Calculated properties

Q: What does HSE06 on r2SCAN geometries give for an O atom (bonded to 1 In and 3 Zn at 1.96 to 2.13 Å) in melt-quenched amorphous InGaZnO$_{4}$ (quench rate 3 K/ps) (defect-free quenched configuration #7) (remark: such values missed their lab check; a learned potential made the glass)?
A: The quadrupole coupling C_Q of ¹⁷O is -2.27 MHz.

Task: estimate the transition-state theory on rev-vdW-DF2//r2SCAN+rVV10 result for the reaction [C4H10O3P]* + Mo(PhEt)2 → [C4H10O3P]Mo(PhEt)* + PhEt (Mo(PhEt)2 = bis(ethylbenzene)molybdenum) at a full inhibitor layer of butylphosphonic acid (bound by BuPO3H2 → PC4H10O3* + ½ H2; 5.9 per nm²) on clean Mo(110) surface (at a gas pressure of 10 Pa, in a 1.54 nm² simulation cell) (remark: not checked against measurements; a structure isn't fully relaxed; from a constrained structure, not a true saddle; with estimated vibrations).
Answer: Arrhenius activation energy of the reaction from the adsorbed state (250 °C) 7.36 eV, log10 of the rate constant of the reaction from the adsorbed state in s⁻¹ (250 °C) -58.5 and log10 of the reaction probability per collision (250 °C) -73.8

Task: estimate the RPBE//r2SCAN+rVV10 result for the reaction B2H6(g) → BH3* + BH3(g) (dissociative adsorption) at the two atoms of one dimer (bare Si and bare Si) on otherwise H-covered Si(001)-2×1, with one Ga atom in the nearest like top site that isn't bonded to the site (no H on Ga, 2.36 nm² cell) (remark: not checked against measurements).
Answer: adsorption energy before reaction (negative if bound) 0.06 eV and reaction energy (from the separated reactants to the separated products) 0.17 eV

Task: estimate the B2GP-PLYP-D3(BJ)//ωB97X-D3(BJ) result for gaseous TiCl3(OH) (name: trichloro(hydroxo)titanium) (remark: not checked against measurements).
Answer: vertical ionization energy 11.43 eV, adiabatic ionization energy 10.92 eV, vertical electron affinity 1.55 eV, adiabatic electron affinity 2.20 eV and anion vertical detachment energy 2.72 eV

Q: What does PBEsol on r2SCAN+rVV10 geometries give for anatase-phase TiO$_{2}$ in which 2 In and 1 Mo replace Ti atoms in a cell of 8 formula units (lowest-energy configuration found, zero stress, space group P1, axes of the ideal anatase cell with a ≤ b) (remark: not checked against measurements)?
A: The mean Born effective charge of Ti along a is 6.02 e, the mean Born effective charge of Ti along b is 6.33 e, the mean Born effective charge of Ti along c is 5.10 e, the mean Born effective charge of In along a is 4.10 e, the mean Born effective charge of In along b is 3.90 e and the mean Born effective charge of In along c is 3.87 e.

Q: What does rev-vdW-DF2 give for CF3CCHC(CF3)O adsorbed on Al-terminated θ-CuAl2(001) (remark: the surface itself rearranges; some starts fell apart, so it may be short-lived)?
A: The shortest bond from adsorbate O to surface Al is 1.88 Å, the shortest bond from adsorbate C to surface Al is 2.02 Å, the O-C bond length within the adsorbate is 1.50 Å, the longest C-C bond length within the adsorbate is 1.52 Å and the longest C-F bond length within the adsorbate is 1.38 Å.

Task: estimate the optB88-vdW//rev-vdW-DF2 result for the reaction Co(iPr-amd)2* → Co(iPr-amd)* + iPr-amd* on Co(0001) (iPr-amd: N,N'-diisopropylacetamidinate) (remark: the same calculation in rev-vdW-DF2 missed its lab check; DFT didn't follow the whole path).
Answer: activation barrier from the adsorbed reactant 0.79 eV and energy of the transition state relative to the gas-phase reactant -2.44 eV

Q: What does ωB97X-D3(BJ) give for gaseous TiI4⁺ (doublet, cation of: titanium tetraiodide)?
A: The shortest Ti-I distance (center to ligand) is 2.439 Å, the longest Ti-I distance (center to ligand) is 2.555 Å, the smallest I-Ti-I angle is 78 degrees and the largest I-Ti-I angle is 115 degrees.